Computed values

hybrid DFT (HSE06) run on Ti5WRu6 (Immm) finished: calculated band gap = 0.00 eV
r2SCAN+D3(BJ)+SOC run on magnesium gallium nitride (Mg6Ga2N) (Fm-3m), (111) face, 19.8 Å slab finished: calculated band gap = 0.00 eV
HSE12 run on V-Sn compound VSn2 (P6222), (0001) face, 9.7 Å slab finished: calculated band gap = 0.00 eV
PBEsol+DMFT run on cesium gold manganese bromide (Cs2AuMnBr6) (I4/mmm), (100) face, 3.9 Å slab (remark: doubtful: the result may owe much to the strain of another method's geometry) finished: calculated band gap = 0.96 eV
HISS+SOC run on KAuCl2 (C2/m), (100) surface, 4.1 Å film finished: calculated band gap = 5.57 eV
r2SCAN+rVV10 run on lead zinc oxide (PbZnO2) (P4mm) finished: calculated band gap = 0.70 eV
hybrid DFT (HSE06) run on CaAgGe2 (Pnma), (010) surface, 10.8 Å film finished: calculated band gap = 0.00 eV
DFT (r2SCAN) run on LaHO2 (P21/m) finished: calculated band gap = 4.39 eV
DFT (r2SCAN) run on LiBa2AgP2 (P-6m2), (11-20) surface, 8.9 Å film finished: calculated band gap = 1.02 eV
DFT (PBEsol) run on Nb4B2SnS (P-6m2), (11-20) face, 4.9 Å slab finished: calculated band gap = 0.00 eV
hybrid DFT (HSE06) run on zircon-type CrYO4, (110) face, 5.0 Å slab finished: calculated band gap = 2.40 eV
N12-SX run on lanthanum tantalum oxide (LaTaO4) (Cmc21), (110) face, 11.4 Å slab finished: calculated band gap = 5.55 eV
DFT (r2SCAN) run on Nb2CN (P3m1), (11-20) face, 6.2 Å slab finished: calculated band gap = 0.00 eV
hybrid DFT (HSE06) run on thallium zirconium selenide (Tl2ZrSe3) (P21/m), (010) face, 8.0 Å slab finished: calculated band gap = 2.56 eV
evGW@r2SCAN run on Li9SbAs2 (Immm) finished: calculated band gap = 1.81 eV
HSE12 run on W-Cr compound WCr (Pm-3m), (110) face, 4.2 Å slab finished: calculated band gap = 0.00 eV
WC run on niobium vanadium boride (NbVB) (I4/mmm), (001) face, 13.0 Å slab finished: calculated band gap = 0.00 eV
hybrid DFT (HSE06) run on CaMg2Y3 (P4/mmm), (110) surface, 10.6 Å film finished: calculated band gap = 0.00 eV
hybrid DFT (HSE06) run on Ir-Rh-Al compound Ir2RhAl8, thin (001)-oriented layer, ~11 Å thick, indexed on the ordered crystal's axes, outermost Al replaced by Ga finished: calculated band gap = 0.00 eV
EV93 run on cesium gold telluride (CsAuTe) (Pmma) finished: calculated band gap = 1.68 eV
hybrid DFT (HSE06) run on Hf-Pt-Au compound Hf2PtAu (P21/m), (100) face, 10.2 Å slab finished: calculated band gap = 0.00 eV
DFT (r2SCAN) run on yttrium palladium antimonide (YPd2Sb), thin (11-20)-oriented layer, thickness: approx. 11 Å, indexing: ordered cell finished: calculated band gap = 0.00 eV
DFT (PBEsol) run on CdHg2Se2Te (Cmc21), (110) surface, 19.8 Å film finished: calculated band gap = 0.35 eV
hybrid DFT (HSE06) run on Ag3K3SbAs (R3m) finished: calculated band gap = 1.85 eV